Calculated properties

| Compound | Symmetry | System | Method | Calculated Kohn–Sham gap in the local-density approximation (LDA) [eV] |
|---|---|---|---|---|
| TiCoPt | Cmcm | compare: mixture | LDA | 0.00 |
| Zr2Ge | I4/mcm | compare: mixture | LDA | 0.00 |
| schreibersite (Fe3P) | - | compare: elements | LDA | 0.00 |
| NbAu | Cmme | compare: elements | LDA | 0.00 |